Simulation summary

- trigonal In5AlN2As4 (#156), neutral hydrogen interstitial, 36-atom host supercell: PBEsol average DOS within approximately ±0.4 eV of the Fermi level 0.132 states/eV per atom
- hexagonal HfMoN2 (#187): HSE06 average DOS within approximately ±0.4 eV of the Fermi level 0.320 states/eV per atom